First-principles data

compound & symmetry & case & method & remark & result & expt. \\
\hline
Ga2AlPSb2 & P3m1, #156 & +2% equibiaxial strain in (10-10), other strain components zero & GGA-PBEsol & without LO-TO splitting & highest-frequency Γ mode without LO–TO splitting 326 cm⁻¹ & - \\
Na2CaSnBr6 & R3, #146 & - & r2SCAN+SOC & doubtful & me* 1.74 m0 & - \\
ScGeTe3 & P-31m, #162 & - & r2SCAN+D3(BJ) & without LO-TO splitting & highest-frequency Γ mode without LO–TO splitting 299 cm⁻¹ & - \\
LaAuGa6 & P4/mmm, #123 & P = 20 GPa & r2SCAN+SOC & - & near-Fermi-level density of states (DOS, window half-width ≈ 0.2 eV) 0.235 states/eV per atom & - \\
AgSn2 & Fm-3m, #225 & under biaxial strain of +0.8% in the (111) plane & WC & doubtful & near-Fermi-level density of states (DOS, window half-width ≈ 0.2 eV) 0.531 states/eV per atom; Fermi-surface average of vF 10.13 10⁵ m/s & - \\
Ti2Nb2SeS & Imma, #74 & shear strain of +3.38% between the [010] and [001] directions & LDA & - & near-Fermi-level density of states (DOS, window half-width ≈ 0.4 eV) 0.626 states/eV per atom; strain energy Es 2.417 meV/atom; shear stress 1.322 GPa & - \\
Mg2CdHgS2Se2 & Pmm2 & -1.5% biaxial strain in the (010) plane & LDA & - & calculated band gap Eg 1.01 eV & - \\
BaMgB2O5 & C2 & +0.5% biaxial strain in the (100) plane & HSE & without LO-TO splitting & highest-frequency Γ mode without LO–TO splitting 1393 cm⁻¹ & - \\
LiZrIrPb & F-43m, #216 & - & TM & - & calculated band gap Eg 1.53 eV & - \\
GaSF & R3m, #160 & P = 8 GPa & HSE06+D3 & - & calculated band gap Eg 4.99 eV & - \\
Na2PdH6 & Fm-3m, #225 & +3% [001] uniaxial strain & PET-MAD-S 1.6 (machine-learned potential) & - & average volume per atom 11.0 A^3/atom & - \\
AlAsSiSe & P3m1 & - & optB88-vdW & - & calculated band gap Eg 0.99 eV & - \\
platinum(II) sulfide & P4_2/m, #84 & under biaxial strain of -1.5% in the (001) plane & HSE & without LO-TO splitting & highest-frequency Γ mode without LO–TO splitting 454 cm⁻¹ & - \\
Hf2Ir & I4/mcm, #140 & - & revTPSS & - & calculated band gap Eg 0.00 eV & - \\
Cu3TaS3Te & R3m & +2.25% shear strain between [0001] and [1-100] & GGA-PBEsol & - & lowest q = 0 optical phonon frequency ν_opt (minus sign if imaginary) 79.46 cm⁻¹ & - \\
SrCd2F6 & P-31m & - & r2SCAN+D3(BJ) & - & harmonic mean of the directional hole effective masses 3.609 m0 & - \\
ScAuAg & I4mm, #107 & - & HSE & - & E_form -0.62 eV/atom & - \\
B3 beryllium selenide & - & under biaxial strain of +1% in the (001) plane & LDA & - & average volume per atom 16.6 A^3/atom & - \\
MgZnHfTiN4 & P2/m, #10 & under biaxial strain of +2.4% in the (001) plane & r²SCAN & - & strain energy Es 17.11 meV/atom; average in-plane normal stress (+ tensile, − compressive) 10.44 GPa & - \\
SnGeTe2 & Cm, #8 & - & HSE & - & calculated minimum vertical band gap 0.497 eV & - \\
Ta5Al & Cmmm, #65 & - & HSE & - & near-Fermi-level density of states (DOS, window half-width ≈ 0.4 eV) 0.771 states/eV per atom & - \\
La2RuCuZn4 & Amm2, #38 & - & GGA-PBEsol & - & elastic Debye temperature θD 227.4 K & - \\
high-temperature hexagonal barium aluminate & - & +3% [0001] uniaxial strain & B1WC & - & calculated minimum vertical band gap 5.585 eV & unstrained BaAl2O4 (P63): band gap = 5.8 eV (approximate) \\
MgZr2Au & P4mm, #99 & - & PET-MAD-S 1.6 (machine-learned potential) & - & E_form -0.31 eV/atom & - \\
K2NbRuO6 & Fm-3m, #225 & - & r²SCAN & - & E_form -2.09 eV/atom & - \\
MgZn3Y2Si4 & Fmmm & - & GGA-PBEsol & doubtful: the cell and its end members may not have kept one structure & ΔH_mix relative to Mg2YSi2 (P4/mmm) and Zn2YSi2 (P4/mmm) 0.819 meV/atom & - \\
K2Ag2ThS4 & C2/m, #12 & -1.6% [100] uniaxial strain & SevenNet-0 (machine-learned potential) & - & strain energy Es 1.083 meV/atom; uniaxial tensile stress (negative in compression) -0.840 GPa & - \\
Ta3TiC2 & P-3m1, #164 & - & r²SCAN & - & near-Fermi-level density of states (DOS, window half-width ≈ 0.4 eV) 0.531 states/eV per atom; largest normal-mode wavenumber at the simulation cell's Brillouin-zone center 698.0 cm⁻¹; ΔH_mix relative to Ti2C (P-3m1) and Ta2C (P-3m1) -4.272 meV/atom & - \\
In2Ga3AlP6 & P3m1, #156 & - & PBEsol+D3(BJ) & - & calculated band gap Eg 0.80 eV & - \\
BaCaSi4 & I-4m2 & - & HSE & - & near-Fermi-level density of states (DOS, window half-width ≈ 0.2 eV) 0.275 states/eV per atom & - \\
Mg2HfO4 & Imma, #74 & - & HSE & - & calculated band gap Eg 5.99 eV & - \\
LaClBrI & R3m, #160 & - & PET-MAD-S 1.6+D3(BJ) (machine-learned potential) & - & average volume per atom 33.3 A^3/atom & - \\